Simulation summary

HfZrMoRh in No. 99
functional: MACE-MPA-0 (machine-learned potential)
ΔEf: -0.5 eV atom⁻¹

InGa5Sb6 in P3m1
functional: DFT-r2SCAN
ΔEf: -0.2 eV atom⁻¹

Sr₂Bi₂O₂Se₃ in No. 12
functional: DFT-HSE06
ΔEf: -1.6 eV atom⁻¹

Fr₂PbCl₄ in No. 139
functional: BLYP+SOC
ΔEf: -1.7 eV atom⁻¹

lanthanum fluoroselenide in No. 187
functional: DFT-PBEsol
ΔEf: -3.0 eV atom⁻¹

CdSnSe₂ in No. 123
functional: BEEF-vdW
ΔEf: -0.5 eV atom⁻¹

YLuH4 in P4/nmm, 2 + 2 superlattice
functional: r2SCAN+D3(BJ)-ATM
ΔEf: -0.8 eV atom⁻¹

β-TaNO in No. 14
functional: optB88-vdW
ΔEf: -2.4 eV atom⁻¹